Simulation summary

DFT (PBEsol) gives the point defect Pd(Ru)⁰ in Zr4RuPd (space group P4/mmm) (supercell size: 24 atoms) a D(E) averaged from about 0.4 eV below to about 0.4 eV above E_F of 0.790 states/eV per atom. DFT (r2SCAN) predicts that a (11-20)-oriented Co3PdNi2 surface (space group P-6m2) (3.8 Å slab) has a D(E) averaged from about 0.2 eV below to about 0.2 eV above E_F of 0.786 states/eV per atom, a DOS spin polarization near E_F of -65.75 % and a largest atomic spin magnetic moment of 2.214 Bohr magnetons. r²SCAN+SOC gives BaBiS2F (space group P4/nmm) a hole effective mass m_h* harmonically averaged over directions of 0.325 m_0. DFT (r2SCAN) gives Ca2Pt3Zn (space group R-3m) a D(E) averaged from about 0.4 eV below to about 0.4 eV above E_F of 0.341 states/eV per atom. DFT (LDA) predicts that the point defect V(Ni)⁰ in PtPd4Ni4 (space group I4/mmm) (supercell size: 27 atoms, reference: pure elements) (remark: doubtful: it includes the strain energy of another functional's geometry) has a formation enthalpy of 1.7 eV. rev-vdW-DF2 predicts that ZrTiS2Se2 (space group P2/m) has a D(E) averaged from about 0.4 eV below to about 0.4 eV above E_F of 0.223 states/eV per atom. DFT (LDA) gives the (010) surface of Cd4SSe3 (space group C2/m) (9.8 Å film) a D(E) averaged from about 0.2 eV below to about 0.2 eV above E_F of 0.272 states/eV per atom. DFT (r2SCAN) gives a (100)-oriented BaAu2InBi surface (space group I-4m2) (4.7 Å slab) an E_surf of 0.6 J m-2. DFT (PBEsol) gives Hf6CuAs2 (space group P31m) a D(E) averaged from about 0.4 eV below to about 0.4 eV above E_F of 0.687 states/eV per atom. DFT (r2SCAN) predicts that Lu2Rh5B4 (space group Fmmm) has a ΔH_f of -0.8 eV per atom. Experiment gives Se (P3121) a band gap of 1.8 eV (0 K). hybrid DFT (HSE06) gives trigonal Se (space group P3121) a calculated maximum gap around the Fermi energy of 1.574 eV and a calculated E_gap (HOMO-LUMO) of 1.574 eV. DFT (LDA) predicts that Sc3GeN2 (space group P63/mmc) has a D(E) averaged from about 0.4 eV below to about 0.4 eV above E_F of 0.230 states/eV per atom.